compound & space group & case & method & remark & result \\
\hline
FrMnBr3 & P63/mmc, #194 & substitutional S impurity at the Br site, 1 in 18 & DFT-r2SCAN & not the ground state & lattice parameter a 7.748 Å; unit-cell parameter c 6.511 Å; average nearest-neighbor distance at the 2-coordinate dopant site 2.325 Å; relative change in volume per atom -1.336 % \\
ZrTa2N & P4/nmm, #129 & - & DFT-r2SCAN & - & lattice parameter a 3.321 Å; unit-cell parameter c 11.17 Å; calculated density 12.60 g/cc; mean NN distance 2.306 Å; ⟨dNN⟩ for Ta 2.453 Å \\
GaB2As2Sb & Imm2, #44 & - & DFT-r2SCAN & - & lattice parameter a 3.641 Å; lattice parameter b 11.19 Å; unit-cell parameter c 5.258 Å; calculated density 5.629 g/cc; mean NN distance 2.178 Å; shortest interatomic distance 2.086 Å \\
Ru2IrCo2 & Cm, #8 & - & DFT-PBEsol & - & lattice parameter a 4.539 Å; lattice parameter b 2.622 Å; unit-cell parameter c 10.55 Å; calculated density 13.69 g/cc; mean NN distance 2.547 Å; average nearest-neighbor distance around Ir (CN = 12) 2.626 Å \\
ZrTiSn2S8 & P2/m, #10 & - & r²SCAN+D3(BJ) & - & lattice parameter a 6.323 Å; lattice parameter b 3.596 Å; unit-cell parameter c 11.71 Å \\
Ti3GeN2 & P63/mmc, #194 & - & DFT-r2SCAN & - & lattice parameter a 3.001 Å; unit-cell parameter c 17.86 Å \\
W2Mo7Pt3 & Pm, #6 & substitutional Hf impurity at the W site (site 2 of 2), 1 in 4 & DFT-r2SCAN & - & lattice parameter a 5.638 Å; lattice parameter b 3.928 Å; unit-cell parameter c 8.977 Å; average nearest-neighbor distance at the 12-coordinate dopant site 2.878 Å; relative change in volume per atom 1.453 % \\
Ca2Pt3ZnSi4 & C222, #21 & substitutional Sb impurity at the Si site (site 1 of 3), 1 in 12 & DFT-r2SCAN & - & lattice parameter a 5.909 Å; lattice parameter b 5.938 Å; unit-cell parameter c 10.16 Å; average nearest-neighbor distance at the 4-coordinate dopant site 2.597 Å; relative change in volume per atom 2.412 % \\
iridium monoboride & P63/mmc, #194 & substitutional Al impurity at the B site, 1 in 16 & DFT-r2SCAN & - & lattice parameter a 3.508 Å; unit-cell parameter c 4.044 Å; average nearest-neighbor distance at the 2-coordinate dopant site 2.175 Å; relative change in volume per atom 2.743 % \\
AlNbCN & P3m1, #156 & - & DFT-r2SCAN & - & lattice parameter a 3.237 Å; unit-cell parameter c 5.530 Å; calculated density 4.827 g/cc; mean NN distance 1.990 Å; shortest interatomic distance 1.955 Å \\
TiPd4Al3 & R-3m & - & DFT-r2SCAN & - & lattice parameter a 4.361 Å; unit-cell parameter c 21.27 Å \\
Ca3Ni7B2 & C2/m, #12 & substitutional Co impurity at the Ni site (12-fold site), 1 in 21 & DFT-r2SCAN & - & lattice parameter a 8.846 Å; lattice parameter b 5.094 Å; unit-cell parameter c 7.618 Å; average nearest-neighbor distance at the 2-coordinate dopant site 1.963 Å; relative change in volume per atom -0.109 % \\